Computed values

[r2SCAN molecular dynamics] NH2/NH-terminated a-Si3N4, reconstructed, then dosed with HCl at 3.4 nm⁻², recoil ejection of NH3 from the surface, kick along the outward normal to the group NH3 as a whole, which has 1 N-Si bond to the surface and whose N lies 2.00 Å below the highest atom, 1.16 nm² cell at 0 K, one trajectory after a recoil of 4.206 eV (remark: may be off, as the trajectory didn't conserve energy well; a learned potential made the glass): largest displacement in the slab (as the NH3 comes clear) = 1.32 Å